Calculated properties

The reaction Si-CH3 + H2S → Si-SH + CH4 of one molecule with one Si-CH3 bond in amorphous hydrogenated silicon carbonitride (a-SiCN:H) containing 39 at.% hydrogen (Si36N22C28H54 model) (at one 1.86 Å bond picked as typical, with the attacked Si bonded to 2 N and 2 C, and the leaving C to 3 H and 1 Si at angles of 110°, 111° and 112° to the bond) was studied in rev-vdW-DF2 on r²SCAN+rVV10 geometries (remark: not checked against measurements; the glass is a bond-switching model), where its pre-reactive complex energy relative to the separated reactants (free molecule and empty glass) equals -0.18 eV.

The reaction Si-O + HCl → Si-Cl + H-O of one molecule with one Si-O bond in porous methylated silica glass (SiCOH) containing two CH3 groups per three Si (modeled by Si27C18O45H54) (at one 1.62 Å bond picked as typical, with the attacked Si bonded to 3 O and 1 C, and the leaving O to 2 Si at an angle of 141° to the bond) was studied in r²SCAN on r²SCAN+rVV10 geometries (remark: not checked against measurements; the glass is a bond-switching model), where its pre-reactive complex energy relative to the separated reactants (free molecule and empty glass) equals -0.22 eV.